Computed values

rhombohedral Cu3Ag3In2 (R-3m), 2 + 2 superlattice | DFT (LDA) | calculated band gap: 0.00 eV
CsRbBr2Cl4 (P-3m1), 3 + 3 superlattice | DFT-HSE06 | calculated band gap: 3.80 eV
tetragonal CuIn2AsS2 (I-4m2) | DFT (LDA) | calculated band gap: 0.00 eV
rhombohedral V3Mo3Si2 (R-3), 2 + 2 superlattice | DFT-r2SCAN | calculated band gap: 0.00 eV